First-principles data

compound  space group  system  method  result
Ti3Mo2  R-3m  +2% biaxial strain in the (0001) plane  HSE06  theoretical E_gap 0.00 eV
ordered Sn0.2Ge0.7Si0.1  Imm2  -  r2SCAN  formation energy 0.05 eV atom⁻¹
TaIrAl  I4mm  -  r2SCAN  room-temperature resistivity 28.3 μΩ-cm
MgZn2In2O6  R3m  -  PBEsol  theoretical lowest direct band-gap energy E_dir 1.037 eV